{"compound": "Ta2CoSi2", "space_group": "C2/m", "method": "DFT (LDA)", "density of states within about 0.4 eV of the Fermi level [states/eV per atom]": 0.521}
{"compound": "Ti4Ir3", "space_group": "P63/m", "system": "neutral Ir-on-Ti antisite (next to 5 Ir and 7 Ti), supercell of 28 atoms", "method": "DFT-HSE06", "density of states within about 0.4 eV of the Fermi level [states/eV per atom]": 0.470}
{"compound": "Sc2Co3Ga", "space_group": "R-3m", "system": "Ti incorporated on the Sc sublattice, 1 in every 8 substituted", "method": "DFT-r2SCAN", "density of states within about 0.4 eV of the Fermi level [states/eV per atom]": 1.171}
{"compound": "ScRuNiSi2", "space_group": "I-4m2", "system": "neutral Si-on-Ni antisite, supercell of 25 atoms", "method": "DFT (LDA)", "density of states within about 0.4 eV of the Fermi level [states/eV per atom]": 0.526}
{"compound": "Ta2CoRu3", "space_group": "R-3m", "method": "DFT-r2SCAN", "density of states within about 0.4 eV of the Fermi level [states/eV per atom]": 1.146}
{"compound": "ordered Ta0.5Nb0.5Co2", "space_group": "Cmc21", "method": "DFT-PBEsol", "density of states within about 0.4 eV of the Fermi level [states/eV per atom]": 1.449, "spin polarisation near the Fermi level [%]": -3.18, "largest spin moment on one atom [μB]": 0.195, "energy of mixing from TaCo2 and NbCo2 in the P63/mmc structure [meV/atom]": 0.384}
{"compound": "Ta3GeN", "space_group": "Cmcm", "method": "HISS", "density of states within about 0.4 eV of the Fermi level [states/eV per atom]": 0.297}
{"compound": "Mg5In", "space_group": "C2/m", "method": "optB88-vdW", "remark": "doubtful", "density of states within about 0.4 eV of the Fermi level [states/eV per atom]": 0.360}
{"compound": "Ba2Au3InGa4", "space_group": "P-4m2", "method": "DFT-PBEsol", "density of states within about 0.4 eV of the Fermi level [states/eV per atom]": 0.505}
{"compound": "MgIrPtZn", "space_group": "F-43m", "system": "Pd incorporated on the Pt sublattice, 1 in every 8 substituted", "method": "DFT-PBEsol", "density of states within about 0.4 eV of the Fermi level [states/eV per atom]": 0.297}
{"compound": "Ti6Ir7Al16", "space_group": "Fm-3m", "method": "TM", "density of states within about 0.4 eV of the Fermi level [states/eV per atom]": 0.556}
{"compound": "VMo3Ga2C2", "space_group": "P3m1", "method": "HSEsol", "density of states within about 0.4 eV of the Fermi level [states/eV per atom]": 0.457}